Crystal, Case, Theory, Remark, Nuclear quadrupole coupling constant C_Q of ²H [MHz], EFG tensor asymmetry
amorphous In-Ga oxide (In:Ga = 1:2), "H atom (of a hydroxyl; nearest O at 0.976 and 2.17 Å; its O has Ga at 1.87 Å (which has 4 O), Ga at 1.96 Å (6 O)) at interstitial H (charge +1; as a hydroxyl; nearest metals Ga at 2.4 Å, Ga at 2.5 Å, In at 3.0 Å, Ga at 3.2 Å and Ga at 3.3 Å)", HSE06 on r2SCAN geometries, "such values missed their lab check, which had only other elements; a learned potential made the glass; includes a lasting rearrangement of the glass", 0.265, 0.06